First-principles data

formula  case  method  remark  result
(100)-oriented Si0.5Ge0.5 with a 2×1 surface whose dimer atoms each carry one H  etch step (*Si)SiH3 + *Ge-H → *Si + *Ge + SiH4(g) (SiH4 leaving, with a neighbour's H; once the site has reacted with 2 H2), Si center with initial d(Si–H) = 1.48, 1.48, 1.49 Å and d(Si–Si) = 2.35 Å, breaking the 2.35 Å bond, cell area 1.22 nm²  RPBE//r2SCAN+rVV10  r2SCAN+rVV10 missed its lab check on desorption; may include the relief of strain in an etched pit; one random arrangement of the alloy  ΔE for the reaction giving separated products 0.41 eV; desorption energy of the gas-phase product -0.17 eV
a-HfO2 slab with 6.7 surface OH per nm²  reaction [C2H5S]* + Hf(NMe2)4 → NMe2* + [C2H5S]Hf(NMe2)3 (Hf(NMe2)4 = tetrakis(dimethylamido)hafnium) at a full inhibitor layer of ethanethiol (bound by EtSH + OH* → C2H5S* + H2O; 3.3 per nm²), less one molecule per cell,, 1.19 nm² of surface per supercell  HSE06-D3(BJ)//r2SCAN+rVV10  not checked against measurements; one patch of a glass that a learned potential made; the separated products may be too high  reaction energy between isolated reactants and isolated products 0.34 eV
reaction Ta((CH3)3CN)* → Ta* + (CH3)3CN* on N-terminated ε-TaN(10-11)  -  r2SCAN+rVV10//rev-vdW-DF2  this method puts whole depositions too far uphill  reaction energy for separately adsorbed reactants and products 0.33 eV
the reaction CH3C(CH)N* → CH3CN* + CH* on W(110)  -  optB88-vdW//rev-vdW-DF2  not checked against measurements  reaction energy for separately adsorbed reactants and products -0.84 eV
formation of Sc(CH3CH(CH2)CH3)Br2* and Al(CH3CH(CH2)CH3)2Br* from ScBr2* and Al(CH3CH(CH2)CH3)3Br* on the Al/Sc-terminated Al3Sc(111) slab  -  optB88-vdW//rev-vdW-DF2  this method puts whole depositions too far uphill  reaction energy for separately adsorbed reactants and products -0.73 eV
clean copper (111) surface  reaction CHO2* → H* + CO2 at a full inhibitor layer of HCOOH (bound by HCOOH → CHO2* + ½ H2; 6.7 per nm²), 1.48 nm² of surface per supercell  RPBE//r2SCAN+rVV10  r2SCAN+rVV10 missed its lab check on layers' densities and losses; other bonds change too  reaction energy before product desorption -0.51 eV; reaction energy after desorption of the gaseous product -0.75 eV; product desorption energy -0.23 eV
the reaction H2* + Cl* → HCl* + H* on Al-terminated θ-CuAl2(001) precovered with 9.6 Cl per nm²  1.46 nm² cell  RPBE//rev-vdW-DF2  not checked against measurements; the surface itself rearranges; an adsorbed state may be short-lived; the layer has a lower arrangement that the search missed; may include a further rebuilding of the surface  reaction energy for separately adsorbed reactants and products 0.52 eV
surface reaction CHCHCH_ads → C2H2_ads + CH_ads at the Al/Co-terminated (110) surface of CoAl  -  r2SCAN+rVV10//rev-vdW-DF2  not checked against measurements; the slab's lower magnetic state isn't used  reaction energy for separately adsorbed reactants and products -1.02 eV
low-k organosilicate glass (SiCOH) with a 1:3 CH3:Si ratio (Si30C10O55H30 supercell)  reaction Si-CH3 + H2O → Si-OH + CH4 of one molecule with one Si-CH3 bond, 3-bond average, typical sites  r2SCAN on r2SCAN+rVV10 geometries  the same calculation in r2SCAN+rVV10 missed its lab check on reaction energies; the glass is a bond-switching model  energy of reaction (referenced to the free gas and pristine glass, with the byproduct desorbed to the gas phase, negative when favorable) -1.21 eV
reaction Rh(acac)(cod)* → Rh(CH3C(O)CHC(CH2)O)(cod)* + H* on Rh(211)  acac: acetylacetonate, cod: 1,5-cyclooctadiene  r2SCAN+rVV10//rev-vdW-DF2  this method puts whole depositions too far uphill; the slab's lower magnetic state isn't used  reaction energy for separately adsorbed reactants and products -1.24 eV
hydroxylated monoclinic ZrO2(-111), with 4.5 bridging OH per nm²  reaction MoCl5 → MoCl4* + Cl* at a full inhibitor layer of acetylacetone (enol) (bound by Hacac + OH* → C5H7O2* + H2O; 3.0 per nm²), 1.33 nm² cell  rev-vdW-DF2//r2SCAN+rVV10  not checked against measurements  energy of the adsorbed products relative to the separated reactants 0.48 eV
elementary step CH3CHCH2* + * → CH2CHCH2* + H* on NiSi2(111) with Si termination  -  optB88-vdW//rev-vdW-DF2  not checked against measurements  reaction energy for separately adsorbed reactants and products 0.13 eV
surface reaction Ti(NH2)Cl2_ads → TiCl2_ads + NH2_ads at the N/Ti-terminated (100) surface of TiN  -  rev-vdW-DF2  this method puts whole depositions too far uphill  reaction energy for separately adsorbed reactants and products 1.16 eV
H-terminated Si(001)-(2×1) except at the reaction site  reaction SiH2CH3* + H* → SiH2* + CH4(g) (elimination from an adsorbed fragment; the group's CH3 leaves with the other site's H) at neighbouring atoms of two dimers in one row (Si-SiH2CH3 and Si-H), slab model with a 2.36 nm² lateral cell  r2SCAN+rVV10  not checked against measurements  reaction energy to the separated products at the best site found 1.01 eV
reaction Ru(tmm)* → Ru* + tmm* on Ru(10-15)  tmm: trimethylenemethane  optB88-vdW//rev-vdW-DF2  this method puts whole depositions too far uphill  reaction energy for separately adsorbed reactants and products -0.06 eV
hydroxylated tetragonal SrTiO3(001), SrO-ended, with 3.3 OH that bridge two Sr and 3.3 lattice OH per nm²  etch step *Sr + *OH + HF(g) → *Sr-F + H2O(g) (HF turning OH into H2O, with its F going to Sr), periodic surface cell, 1.21 nm² in area  ωB97M-V//r2SCAN+rVV10  not checked against measurements; the surface is metastable, as it has a lower form  ΔE (separated reactants → separated products) -0.07 eV; reaction energy from the separated reactants to the separated products, at the best site found -0.79 eV; final-state energy before desorption, relative to the separated reactants -1.36 eV